PBEsol gives Ag2 Al1 F6 Na1 in R3̄ a calculated widest DOS gap near the Fermi level EF of 2.181 eV and a calculated energy of the lowest unoccupied state relative to the highest occupied state of 2.181 eV.
PBE0-1/3 gives neutral lanthanum on the aluminum site (La_Al) (site 2 of 2) in Al2 Bi1 La1 O6 in R3 (calculated in a cell of 40 atoms) a calculated widest DOS gap near the Fermi level EF of 5.413 eV and a calculated energy of the lowest unoccupied state relative to the highest occupied state of 5.413 eV.
HSE06 gives Cu1 Rb2 S4 V1 in Fddd a calculated widest DOS gap near the Fermi level EF of 2.361 eV and a calculated energy of the lowest unoccupied state relative to the highest occupied state of 2.361 eV.
PBEsol+D3(BJ) predicts that O substituting for N (1-fold site) in LiN3 in R-3m (1 in 24) (remark: doubtful: the cell's symmetry or starting geometry may have kept it from a lower structure) has a calculated widest DOS gap near the Fermi level EF of 2.955 eV and a calculated energy of the lowest unoccupied state relative to the highest occupied state of 0.000 eV.